Calculated properties

Within a mean-field microkinetic model on RPBE//rev-vdW-DF2 (worse than guessing on published processes), thermal ALD of Mo on Mo(110) from MoCp2Cl2, then CH3OH (doses: 10 Pa for 2 s then 100 Pa for 10 s, with 5 s purges) (remark: this model missed its lab check; the precursor already loosens a ligand as it lands; the model has no sink for the precursor's carbon, so any that stays limits growth; no growth of Mo, with solid C favoured; that may be false, as this functional puts deposition too far uphill) is found to have a net Mo deposition per ALD cycle at 100 °C of 0.00 atoms/nm², a net Mo deposition per ALD cycle at 200 °C of 0.00 atoms/nm², a net Mo deposition per ALD cycle at 300 °C of 0.00 atoms/nm² and a net Mo deposition per ALD cycle at 400 °C of 0.00 atoms/nm².
the thermal ALD process for Mo5Si3 with MoF6 as the first precursor and SiH3N(CH3)2 as the second reactant on Si-terminated Mo5Si3(110) (doses: 10 Pa for 2 s then 100 Pa for 10 s, with 5 s purges) was studied in a mean-field microkinetic model on rev-vdW-DF2 (worse than guessing on published processes) (remark: this model missed its lab check; some by-products' volatility is assumed; saturation is unsure, as dense layers rebuild the surface; no growth of Mo5Si3, with solid C favoured; that may be false, as this functional puts deposition too far uphill), where its net Mo deposition per ALD cycle at 100 °C equals 0.00 atoms/nm², its net Si deposition per ALD cycle at 100 °C equals 0.00 atoms/nm², its net Mo deposition per ALD cycle at 200 °C equals 0.081 atoms/nm² and its net Si deposition per ALD cycle at 200 °C equals 0.16 atoms/nm².
Within a mean-field microkinetic model on optB88-vdW//rev-vdW-DF2 (worse than guessing on published processes), thermal MoBr4/NH3 ALD of Mo2N on β-Mo2N(001) with Mo/N termination (doses: 10 Pa for 2 s then 100 Pa for 10 s, with 5 s purges) (remark: this model missed its lab check; the model lacks some of a nitride's states, so a lack of growth may be false; growth from the precursor alone may be false; saturation is unsure, as dense layers rebuild the surface; no growth of Mo2N, with solid MoBr2 favoured; that may be false, as this functional puts deposition too far uphill) is found to have a net Mo deposition per ALD cycle at 100 °C of 0.00 atoms/nm² and a net N deposition per ALD cycle at 100 °C of 0.00 atoms/nm².
thermal ALD of MoSi2 on Si-terminated hexagonal MoSi2(10-11) from Mo(N(CH3)2)4, then Si2H6 (doses: 10 Pa for 2 s then 100 Pa for 10 s, with 5 s purges) was studied in a mean-field microkinetic model on rev-vdW-DF2 (worse than guessing on published processes) (remark: this model missed its lab check; growth from the precursor alone may be false; the model has no sink for the precursor's carbon, so any that stays limits growth; saturation is unsure, as dense layers rebuild the surface; unlimited, CVD-like growth from an endless supply of gas, with solid C favoured), where its net Mo deposition per ALD cycle at 100 °C equals 7.7 atoms/nm² and its net Si deposition per ALD cycle at 100 °C equals 12 atoms/nm².